Calculations on Sr on La's site next to interstitial H in rhombohedral LaAlO3 in R-3c (charge 0, C1 symmetry) with RPBE at r2SCAN's lattice yield a bond length H-O (at the defect) of 0.991 Å and a distance H···O (to the nearest acceptor that the defect's H faces) of 1.729 Å.
Calculations on a vacancy of Sc next to interstitial H in cubic Sc2O3 in Ia-3 (charge 0, C1 symmetry) with HSE06 at r2SCAN's lattice yield a bond length H-O (at the defect) of 0.977 Å, a distance H···O (to the nearest acceptor that the defect's H faces) of 1.994 Å and a bond length O-O (at the defect) of 1.470 Å.